According to r2SCAN meta-GGA, RuCa2O4 (I4/mmm) has an average Bader charge of Ca of 1.60 e, an average Bader charge of Ru of 1.86 e and an average Bader charge of O of -1.26 e.
At the r2SCAN+U level, FeSnP2O8 (P21/m) shows a formation energy relative to the convex hull of 29 meV atom⁻¹, a density ρ of 4.17 g cm⁻³ and a ΔHf (incl. SOC) of -2.212 eV/atom.
At the r2SCAN meta-GGA level, Zn5GaAl2 (Pbam) shows a Drude plasma energy ħΩ_p of 10.66 eV, an rms electron group velocity at EF of 15.3 ×10⁵ m/s, a product of resistivity and mean free path of 6.86 ×10⁻¹⁶ Ω m², a ħω_p,min of 10.11 eV, a maximum Drude plasma frequency of 11.26 eV and a figure of merit ρλ along the optimal transport axis of 6.14 ×10⁻¹⁶ Ω m².
According to r2SCAN meta-GGA, Pd2AuAl3 (P4/mmm) has an average volume of palladium atoms by Bader partitioning of 22.0 Å³, an average volume of gold atoms by Bader partitioning of 24.3 Å³ and an average volume of aluminum atoms by Bader partitioning of 6.8 Å³.
At the r2SCAN meta-GGA level, CuSrCsF6 (Imma) shows a conduction-band effective mass of 4.90 m_0.
According to r2SCAN meta-GGA, Sn2PtRh (P-3m1) has a single-crystal elastic constant C11 of 187 GPa, a single-crystal elastic constant C12 of 137 GPa, a single-crystal elastic constant C13 of 100 GPa, a single-crystal elastic constant C33 of 282 GPa, a single-crystal elastic constant C44 of 81.9 GPa and a single-crystal elastic constant C14 of 3.0 GPa.
According to r2SCAN+rVV10, UPd3Cs2Se6 (Fmmm) has a conduction-band effective mass along a of 0.78 m_0, a me* along c of 1.3 m_0 and an effective electron mass in the b direction of 11 m_0.
According to r2SCAN meta-GGA, RuNiCa (Imma) has a spectral extent of optical hyperbolicity of 0.00 eV and a mean interband ε″ (800–2500 nm) of 35.
According to r2SCAN meta-GGA, RuFe3V4 (P4/mmm) has an EFG Vzz (V) of 0.14 ×10²¹ V/m², an asymmetry parameter of the electric field gradient at V of 0.16, a V NQCC (absolute value) of 0.182 MHz, a maximum vanadium nuclear quadrupole resonance (NQR) frequency of 0.039 MHz, an EFG Vzz (Ru) of 0.78 ×10²¹ V/m² and an asymmetry parameter of the electric field gradient at Ru of 0.00.
At the r2SCAN meta-GGA level, InPtY2 (P4/mmm) shows an EFG Vzz (Y) of 0.90 ×10²¹ V/m², an asymmetry parameter of the electric field gradient at Y of 0.00, an EFG Vzz (In) of -9.14 ×10²¹ V/m², an asymmetry parameter of the electric field gradient at In of 0.00, an In NQCC (absolute value) of 171 MHz and a maximum indium nuclear quadrupole resonance (NQR) frequency of 28.4 MHz.
At the r2SCAN+rVV10 level, Rb4U3SnS12 (Im-3m) shows a formation energy relative to the convex hull of 84 meV atom⁻¹, an energy of cohesion of 4.44 eV/atom, a density ρ of 4.73 g cm⁻³ and a ΔHf (incl. SOC) of -1.374 eV/atom.
At the r2SCAN+rVV10 level, PbFr2PoSe (P21/m) shows a formation energy of -0.90 eV/atom.
At the r2SCAN meta-GGA level, Sn6MgSr2 (P-3m1) shows a colour parameter L* of 83, a colour parameter a* of 0.00, a b* value of 0.00 and a CIELAB chroma C* of 1.
At the r2SCAN+rVV10 level, C21H30AuF6Sb (R3) shows an atomic volume of 8.6 Å^3/atom.
According to r2SCAN meta-GGA, CoZr6S2 (Pnnm) has an average volume of zirconium atoms by Bader partitioning of 17.9 Å³, an average volume of cobalt atoms by Bader partitioning of 21.3 Å³ and an average volume of sulfur atoms by Bader partitioning of 21.0 Å³.
At the r2SCAN meta-GGA level, Sn2Ni3Li3 (R3m) shows an absorptive part of the interband relative permittivity at 0.5 eV of 101, an absorptive part of the interband relative permittivity at 0.75 eV of 72, an absorptive part of the interband relative permittivity at 1 eV of 29, an absorptive part of the interband relative permittivity at 1.25 eV of 14, an absorptive part of the interband relative permittivity at 1.5 eV of 12 and an absorptive part of the interband relative permittivity at 2 eV of 8.7.
According to r2SCAN meta-GGA, Rh7Co (Fm-3m) has a relative change in magnetic moment per unit volumetric strain, (dM/M)/(dV/V) of 1.24 and a bulk modulus (K) of 266 GPa.
According to r2SCAN meta-GGA, Zn12Pd3Mn (P4/mmm) has an average volume of manganese atoms by Bader partitioning of 12.7 Å³, an average volume of palladium atoms by Bader partitioning of 17.6 Å³ and an average volume of zinc atoms by Bader partitioning of 13.0 Å³.
According to r2SCAN meta-GGA, YMn3Pd12 (P4/mmm) (remark: metallic, and in good metals electrons carry most of the heat) has a ratio of bulk modulus to shear modulus of 2.92, a P-wave velocity VP of 4.67 km s⁻¹, a transverse acoustic velocity of 2.26 km s⁻¹, an average speed of sound of 2.54 km s⁻¹, a θ_Debye of 304 K and a κL,min of 0.82 W m⁻¹ K⁻¹.
According to r2SCAN meta-GGA, InIrCa (P-62m) has an atomic volume of 21.6 Å^3/atom.
According to r2SCAN shifted to the HSE06 gap, Sr3ZnSb2O9 (P-3m1) has a n∞ of 1.93, an electronic dielectric constant of 3.73, an index of refraction n for 589 nm light of 1.98, a long-wavelength birefringence of 0.018, a birefringence Δn at 589 nm of 0.022 and a direct absorption edge (α = 1 μm⁻¹) of 3.45 eV.
According to r2SCAN meta-GGA, Al2InCa5 (I4/mcm) has an In atomic magnetic moment μ(In) of -0.06 μ_B.
According to r2SCAN meta-GGA, CaYNi2Al4 (Amm2) has a single-crystal elastic constant C11 of 155 GPa, a single-crystal elastic constant C12 of 66.3 GPa, a single-crystal elastic constant C13 of 43.6 GPa, a single-crystal elastic constant C22 of 170 GPa, a single-crystal elastic constant C23 of 50.1 GPa and a single-crystal elastic constant C33 of 108 GPa.
At the r2SCAN meta-GGA level, YOF (P21/c) shows a hole effective mass along [010] of 1.1 m_0 and a hole eff. mass (c direction) of 1.7 m_0.
According to r2SCAN meta-GGA, PtRhRuMo (Pmmm) has an average Bader charge of Mo of 1.05 e, an average Bader charge of Ru of -0.05 e, an average Bader charge of Rh of -0.26 e and an average Bader charge of Pt of -0.74 e.
According to r2SCAN meta-GGA, ZnPt3Ni (C2/m) has a 3d orbital population per Ni atom (occupied states) of 8.8, an occupied Ni 3d band centre relative to EF of -1.92 eV, a 5d orbital population per Pt atom (occupied states) of 9.1, an occupied Pt 5d band centre relative to EF of -3.42 eV, a 3d orbital population per Zn atom (occupied states) of 10 and an occupied Zn 3d band centre relative to EF of -7.34 eV.
According to r2SCAN meta-GGA, Ti3HfAs4 (P3m1) has a 5d orbital population per Hf atom (occupied states) of 3.1, a 3d orbital population per Ti atom (occupied states) of 2.9, an occupied Ti 3d band centre relative to EF of -2.50 eV, a 4s orbital population per As atom (occupied states) of 1.6, an occupied As 4s band centre relative to EF of -11.79 eV and a 4p orbital population per As atom (occupied states) of 3.8.
According to r2SCAN meta-GGA, Cs3B6H12S4Br (P63mc) has a ratio of bulk modulus to shear modulus of 1.57, a P-wave velocity VP of 2.99 km s⁻¹, a transverse acoustic velocity of 1.75 km s⁻¹, an average speed of sound of 1.94 km s⁻¹, a θ_Debye of 229 K and a κL,min of 0.57 W m⁻¹ K⁻¹.
At the r2SCAN meta-GGA level, BaMgO2 (P3121) shows an average volume of barium atoms by Bader partitioning of 25.3 Å³, an average volume of magnesium atoms by Bader partitioning of 5.1 Å³ and an average volume of oxygen atoms by Bader partitioning of 18.7 Å³.
According to r2SCAN meta-GGA, ZnPdZrSc (P4mm) (remark: metallic, and in good metals electrons carry most of the heat) has a ratio of bulk modulus to shear modulus of 2.85, a P-wave velocity VP of 4.82 km s⁻¹, a transverse acoustic velocity of 2.36 km s⁻¹, an average speed of sound of 2.65 km s⁻¹, a θ_Debye of 299 K and a κL,min of 0.76 W m⁻¹ K⁻¹.
According to r2SCAN+rVV10, 1T-MoS2 has an electronic density of states at the Fermi level N(EF) of 0.36 per eV per atom.
At the r2SCAN meta-GGA level, HfCo3P2 (C2/m) shows an average volume of hafnium atoms by Bader partitioning of 12.4 Å³, an average volume of cobalt atoms by Bader partitioning of 10.6 Å³ and an average volume of phosphorus atoms by Bader partitioning of 14.0 Å³.